With HSE06, we obtain for t-Hf0.5Zr0.5O2 (space group P42/nmc) co-doped with 12.5% Al and 6.25% Ti on cation sites plus 3.12% compensating V_O per O site (zero pressure, one Hf13Zr13Al4Ti2O62 SQS) (remark: the same calculation in r2SCAN+rVV10 missed its lab check; the tetragonal cell is distorted, and is tetragonal only on average) a mean static dielectric constant at fixed strain of 28.8, a lowest principal clamped static permittivity ε^S of 18.2, an intermediate principal clamped static permittivity ε^S of 30.7 and a greatest principal value of the static relative permittivity tensor at zero strain change of 37.4.
With r2SCAN+rVV10, we obtain for a Cl atom (in Cl3Hf; bonded to Hf; one of 3 alike) of the adsorbed product of the step HfCl4 → HfCl3* + Cl* on bare (110) face of GaAs (surface concentration Γ = 0.74 nm⁻²) (remark: the product may have lower forms) a chlorine–hafnium bond length of 2.32 Å and a height above the topmost non-hydrogen atom of the adsorbate-free surface of 1.8 Å.
Calculations on the reaction MoO* → Mo* + O* on Si-terminated hexagonal MoSi2(10-11) with r2SCAN+rVV10//rev-vdW-DF2 (remark: the same calculation in rev-vdW-DF2 missed its lab check; the saddle has no imaginary mode on a rigid slab; the barrier may be far too high, as the path may not begin at the reactant's lowest pose) yield an intrinsic activation energy of the surface step, from the adsorbed reactant of 0.95 eV.
Calculations on gaseous AsH(vinyl) (name: hydrido(vinyl)arsenic) with binary-encounter-Bethe (BEB) theory on Hartree-Fock orbitals with an ωB97M-V threshold (remark: not checked against measurements) yield a total cross section for ionization by electron impact at 10 eV of 0.290 Å², a total cross section for ionization by electron impact at 12 eV of 0.883 Å², a total cross section for ionization by electron impact at 15 eV of 2.20 Å², a total cross section for ionization by electron impact at 20 eV of 4.25 Å², a total cross section for ionization by electron impact at 30 eV of 7.04 Å² and a total cross section for ionization by electron impact at 50 eV of 9.00 Å².
Calculations on the reaction OH* + CF3COOH → O2CCF3* + H2O (surface group's replacement) on hydroxylated rutile SnO2(110) with 4.7 on-top OH and 4.7 bridging OH per square nanometre (slab model with a 1.29 nm² lateral cell) with rev-vdW-DF2//r2SCAN+rVV10 (remark: not checked against measurements; sensitive to the slab's thickness) yield a forward reaction barrier from the adsorbed state of 0.91 eV, a saddle-point energy relative to the separated reactants of 0.14 eV and a reverse activation energy from the adsorbed products of 0.74 eV.
With LC-ωPBE-D3(BJ)/SMD//B3LYP-D4, we obtain for rupture of the In–O bond of In(OH)2(H2O)-OIn(OH)2(H2O) (a molecular model of In2O3) on attack by acetic acid in water (pathway with the entering group first bound to the metal, at 1 M etchant with 3 more explicit waters) (remark: this method missed its lab check; the metal has fewer neighbors than in many solids, so may react far more easily than its film; the metal may hold too few waters; ωB97M-V's barriers on metals are below measured ones; forms with a further bridge, which can be much lower, were left out) an activation free energy at 25 °C (largest rise from the reactants or any earlier minimum, on or off the pathway) of 41.8 kJ/mol and a lg(k/s⁻¹) per bond from Eyring theory at 25 °C and c(etchant) = 1 mol/L of 5.5.
With r2SCAN+rVV10, we obtain for the reaction RuCp2 → C10H9Ru* + H* (by C-H scission; RuCp2 = bis(cyclopentadienyl)ruthenium) at a full inhibitor layer of (dimethylamino)trimethylsilane (bound by SiMe3(NMe2) → SiC5H14N* + ½ H2; 1.9 per nm²) on clean ruthenium (0001) surface (1.57 nm² of surface per supercell) (remark: an unconfirmed saddle; the inhibitors move aside, over an unknown barrier) a dTS(C–H), reacting atoms of 1.46 Å, a dTS(H–Ru), reacting atoms of 1.68 Å and a dTS(C–Ru), reacting atoms of 2.49 Å.
With r2SCAN ΔSCF on HSE06 geometries, we obtain for a C atom (bonded to 1 C at 1.38 Å and 2 Si at 1.84 to 1.87 Å; bonded to the added C; 3.3 Å into the 4H-SiC from the interface at the C face (000-1) of 4H-SiC) at interstitial C (charge 0; 2.4 Å into the 4H-SiC from the interface at the C face (000-1) of 4H-SiC) in a stack of SiO2 on the basal planes of 4H-SiC (remark: atoms' shifts narrowly missed their lab check; one small model of the interface) a C 1s core-level shift relative to the mean binding energy inside defect-free 4H-SiC of 0.39 eV.
With a mean-field microkinetic model on optB88-vdW//rev-vdW-DF2 (worse than guessing on published processes), we obtain for thermal ALD of Rh on Rh(111) from Rh(Me-amd)(CO)2, then O3 (doses: 10 Pa for 2 s then 100 Pa for 10 s, with 5 s purges, Me-amd: N,N'-dimethylacetamidinate) (remark: this model missed its lab check; the model has no sink for the precursor's carbon, so any that stays limits growth; near this end, deposition starts late, within 200 more cycles) a T_low of the atomic layer deposition window, scanned from 50 to 400 °C of 300 °C.
With r2SCAN, we obtain for an In atom (bonded to 5 O at 2.05 to 2.23 Å) (the lower in coupling of 2 such) in a-In-Zn-O (cation ratio In:Zn = 5:1) (melt-quench model no. 2, without defects) (remark: such values missed their lab check, which had only other elements; a learned potential made the glass) a C_Q(¹¹⁵In) of 179 MHz and an EFG asymmetry parameter η of 0.74.
With transition-state theory on rev-vdW-DF2//r2SCAN+rVV10, we obtain for the reaction Al(CH3)3(g) + H* → Al(CH3)2* + CH4(g) (exchange with a surface group; the two bonds swap partners) at a surface C atom at a step's edge on H-covered (0001) surface of the 4H polytype of SiC, with bilayer steps (slab model with a 2.62 nm² lateral cell) (remark: not checked against measurements) a log10 of the rate in s⁻¹ per unoccupied site for gas-phase reactant at 1 Torr crossing the barrier at 1100 °C of -4.2, a log10 of the rate in s⁻¹ per unoccupied site for gas-phase reactant at 1 Torr crossing the barrier at 1350 °C of -3.4, a log10 of the rate in s⁻¹ per unoccupied site for gas-phase reactant at 1 Torr crossing the barrier at 1600 °C of -2.7 and a base-10 logarithm of the rate constant (s⁻¹) at 1100 °C, with the adsorbed state as the initial state of 6.0.
Calculations on the reaction BC* → B* + C* on Mo(110) with RPBE//rev-vdW-DF2 yield an intrinsic activation energy of the surface step, from the adsorbed reactant of 1.23 eV.